Calculations on Cs2Cu3F12Hf (space group #166) with r2SCAN shifted to the HSE06 gap yield a RI at 589 nm (polarization ⊥ c) of 1.51 and a c-axis refractive index at 589 nm of 1.44.

Calculations on C4H6N2O4 (space group #2) with r2SCAN+rVV10 shifted to the HSE06 gap yield a n (λ = 589 nm, E at 42° to c) of 1.46, an index of refraction at 589 nm along a principal axis tilted 21° from b of 1.68 and a n (λ = 589 nm, E at 49° to c) of 1.83.

With r2SCAN+rVV10 shifted to the HSE06 gap, we obtain for C3H8ON2 (space group #18) a n (E ∥ a, λ = 589 nm) of 1.57, a refractive index along the b axis at 589 nm of 1.58 and a c-axis refractive index at 589 nm of 1.63.

With r2SCAN shifted to the HSE06 gap, we obtain for AgF4Fr (space group #71) a n (E ∥ a, λ = 589 nm) of 1.51, a refractive index along the b axis at 589 nm of 1.86 and a c-axis refractive index at 589 nm of 1.86.

Calculations on C4H8Cl2N8Zn (space group #2) with r2SCAN+rVV10 shifted to the HSE06 gap yield a n (λ = 589 nm, E at 34° to c) of 1.56, an index of refraction at 589 nm along a principal axis tilted 25° from b of 1.75 and a 589 nm refractive index along an indicatrix axis inclined at 41° to a of 1.88.

Calculations on AgHg2InS4 (space group #121) with r2SCAN+rVV10 shifted to the HSE06 gap yield a RI at 589 nm (polarization ⊥ c) of 2.76 and a c-axis refractive index at 589 nm of 2.70.

Calculations on AsCrO6Zn (space group #102) with r2SCAN+U shifted to the HSE06 gap yield a RI at 589 nm (polarization ⊥ c) of 3.03 and a c-axis refractive index at 589 nm of 2.81.

Calculations on ClGeO4Pa (space group #12) with r2SCAN shifted to the HSE06 gap yield a refractive index along the b axis at 589 nm of 1.96, a c-axis refractive index at 589 nm of 2.02 and an index of refraction for 589 nm light polarized perpendicular to the bc-plane of 2.09.

With r2SCAN shifted to the HSE06 gap, we obtain for F8NaTl3Zn2 (space group #164) a RI at 589 nm (polarization ⊥ c) of 1.73 and a c-axis refractive index at 589 nm of 1.77.

With r2SCAN shifted to the HSE06 gap, we obtain for CsF5Hg2 (space group #71) a n (E ∥ a, λ = 589 nm) of 1.72, a refractive index along the b axis at 589 nm of 1.73 and a c-axis refractive index at 589 nm of 1.77.

Calculations on CuLaO6OsSr (space group #1) with r2SCAN shifted to the HSE06 gap yield a refractive index at 589 nm nearly normal to the ab plane of 2.34, an index of refraction at 589 nm along a principal axis tilted 39° from b of 2.86 and a 589 nm refractive index along an indicatrix axis inclined at 39° to a of 2.96.

Calculations on C16H13IN2O (space group #2) with r2SCAN+rVV10 shifted to the HSE06 gap yield a refractive index at 589 nm nearly normal to the ab plane of 1.75, a 589 nm refractive index along an indicatrix axis inclined at 38° to a of 1.84 and an index of refraction at 589 nm along a principal axis tilted 42° from b of 2.04.

Calculations on Cl6InRbTh (space group #163) with r2SCAN+rVV10 shifted to the HSE06 gap yield a RI at 589 nm (polarization ⊥ c) of 1.83 and a c-axis refractive index at 589 nm of 1.78.

Calculations on CsHfNO (space group #29) with r2SCAN shifted to the HSE06 gap yield a n (E ∥ a, λ = 589 nm) of 2.01, a refractive index along the b axis at 589 nm of 2.01 and a c-axis refractive index at 589 nm of 2.04.

With r2SCAN+rVV10 shifted to the HSE06 gap, we obtain for Ba3OS2 (space group C2/c) an index of refraction for 589 nm light polarized perpendicular to the bc-plane of 2.11, a refractive index along the b axis at 589 nm of 2.12 and a c-axis refractive index at 589 nm of 2.13.

Calculations on AuCl4P (space group #14) with r2SCAN+rVV10 shifted to the HSE06 gap yield an index of refraction for 589 nm light polarized perpendicular to the bc-plane of 2.03, a refractive index along the b axis at 589 nm of 2.06 and a c-axis refractive index at 589 nm of 2.27.

Calculations on LaRb2Se4Y (space group #10) with r2SCAN+rVV10 shifted to the HSE06 gap yield a refractive index at 589 nm normal to the ab plane of 2.29, a refractive index along the b axis at 589 nm of 2.43 and a n (E ∥ a, λ = 589 nm) of 2.44.

Calculations on CsF7Rb2Ti (space group #127) with r2SCAN shifted to the HSE06 gap yield a RI at 589 nm (polarization ⊥ c) of 1.52 and a c-axis refractive index at 589 nm of 1.53.

Calculations on C3H4N4 (space group #14) with r2SCAN+rVV10 shifted to the HSE06 gap yield a refractive index along the b axis at 589 nm of 1.67, a refractive index nearly perpendicular to (100) at a wavelength of 589 nm of 1.84 and a n (λ = 589 nm, E at 9° to c) of 2.02.

With r2SCAN+U shifted to the HSE06 gap, we obtain for CrF6RbSr (space group #74) a n (E ∥ a, λ = 589 nm) of 1.45, a refractive index along the b axis at 589 nm of 1.48 and a c-axis refractive index at 589 nm of 1.48.

With r2SCAN shifted to the HSE06 gap+SOC, we obtain for PbZnBr4 (space group I41/amd) a RI at 589 nm (polarization ⊥ c) of 2.25 and a c-axis refractive index at 589 nm of 2.23.

Calculations on C6H7IN2S (space group #2) with r2SCAN+rVV10 shifted to the HSE06 gap yield a 589 nm refractive index along an indicatrix axis inclined at 17° to a of 1.89, an index of refraction at 589 nm along a principal axis tilted 6° from b of 2.18 and a refractive index at 589 nm nearly normal to the ab plane of 2.38.

Calculations on Ba2AcPaAs4 (space group P2/m) with r2SCAN shifted to the HSE06 gap+SOC yield a 589 nm refractive index along an indicatrix axis inclined at 39° to a of 3.16, a refractive index along the b axis at 589 nm of 3.22 and a n (λ = 589 nm, E at 20° to c) of 3.24.

Calculations on C10H18F6N4Si (space group #14) with r2SCAN+rVV10 shifted to the HSE06 gap yield a n (λ = 589 nm, E at 7° to c) of 1.47, a refractive index along the b axis at 589 nm of 1.66 and a refractive index nearly perpendicular to (100) at a wavelength of 589 nm of 1.68.

With r2SCAN shifted to the HSE06 gap, we obtain for K4Y3BiO8 (space group R-3m) a RI at 589 nm (polarization ⊥ c) of 2.01 and a c-axis refractive index at 589 nm of 1.91.

With r2SCAN shifted to the HSE06 gap, we obtain for Ce2CdN2Se2 (space group P42/nmc) a RI at 589 nm (polarization ⊥ c) of 3.86 and a c-axis refractive index at 589 nm of 3.60.

Calculations on Cl4GaTl (space group #62) with r2SCAN+rVV10 shifted to the HSE06 gap yield a n (E ∥ a, λ = 589 nm) of 1.88, a refractive index along the b axis at 589 nm of 1.83 and a c-axis refractive index at 589 nm of 1.84.

Calculations on AsSb3Te6 (space group #11) with r2SCAN shifted to the HSE06 gap+SOC yield a refractive index along the b axis at 589 nm of 4.17, a 589 nm refractive index along an indicatrix axis inclined at 11° to a of 4.91 and a n (λ = 589 nm, E at 33° to c) of 5.15.

Calculations on Ag5BiSe4 (space group C2/m) with r2SCAN shifted to the HSE06 gap+SOC yield a refractive index along the b axis at 589 nm of 3.13, a n (λ = 589 nm, E at 33° to c) of 3.53 and a 589 nm refractive index along an indicatrix axis inclined at 19° to a of 4.31.

Calculations on CsH5Rb2Zn (space group #140) with r2SCAN shifted to the HSE06 gap yield a RI at 589 nm (polarization ⊥ c) of 1.74 and a c-axis refractive index at 589 nm of 1.77.

With r2SCAN+U+rVV10 shifted to the HSE06 gap, we obtain for ClCrO (space group #59) a n (E ∥ a, λ = 589 nm) of 2.16, a refractive index along the b axis at 589 nm of 2.07 and a c-axis refractive index at 589 nm of 2.05.

With r2SCAN shifted to the HSE06 gap+SOC, we obtain for Bi2Ca3Li3Sb (space group #189) a RI at 589 nm (polarization ⊥ c) of 4.61 and a c-axis refractive index at 589 nm of 3.65.